cleavage of free HONO⁺ into NO2 and H with the charge retained on the H fragment, parent molecule: nitrous acid; ωB97M-V//ωB97X-D3(BJ) (remark: not checked against measurements); energy of dissociation at 0 K: 5.98 eV
CoBr⁺ + CO dissociation channel of isolated CoBr(CO)⁺; ωB97M-V//ωB97X-D3(BJ) (remark: not checked against measurements); energy of dissociation at 0 K: 1.49 eV
reaction SeBr3⁺(g) → SeBr2⁺(g) + Br(g); ωB97M-V//ωB97X-D3(BJ) (remark: not checked against measurements); energy of dissociation at 0 K: 1.66 eV
the gas-phase dissociation ReO(NH2)⁺ → Re(NH2) + O⁺; ωB97M-V//ωB97X-D3(BJ) (remark: not checked against measurements); energy of dissociation at 0 K: 12.32 eV
dissociation of SnClBr3⁻ into SnClBr2 and Br⁻ in the gas phase; ωB97M-V//ωB97X-D3(BJ) (remark: not checked against measurements); energy of dissociation at 0 K: 2.24 eV
the gas-phase dissociation AlMeCl2⁺ → AlCl2⁺ + CH3; ωB97M-V//ωB97X-D3(BJ) (remark: not checked against measurements); energy of dissociation at 0 K: 1.16 eV
the gas-phase dissociation Zr(MeCp)(OMe)⁻ → Zr(OMe)⁻ + MeCp; ωB97M-V//ωB97X-D3(BJ) (remark: not checked against measurements; a ground state's spin is unsure); energy of dissociation at 0 K: 4.42 eV
reaction BaO⁺(g) → Ba⁺(g) + O(g); ωB97M-V//ωB97X-D3(BJ) (remark: not checked against measurements); energy of dissociation at 0 K: 4.27 eV
gas-phase dissociation SiH3(OAc)⁺ (in loosely held pieces) → SiH2(OAc)⁺ + H; ωB97M-V//ωB97X-D3(BJ) (remark: not checked against measurements); energy of dissociation at 0 K: 0.01 eV
reaction InHI2⁺(g) → InHI⁺(g) + I(g); ωB97M-V//ωB97X-D3(BJ) (remark: not checked against measurements); energy of dissociation at 0 K: 0.70 eV
gas-phase dissociation ZnH(hmds)⁻ → ZnH + hmds⁻, hmds: bis(trimethylsilyl)amido; ωB97M-V//ωB97X-D3(BJ) (remark: not checked against measurements; the ion is at best metastable); energy of dissociation at 0 K: 1.39 eV
gas-phase dissociation NHMe⁺ (rearranged) → NMe + H⁺, parent molecule: methylaminyl radical; ωB97M-V//ωB97X-D3(BJ) (remark: not checked against measurements); energy of dissociation at 0 K: 11.08 eV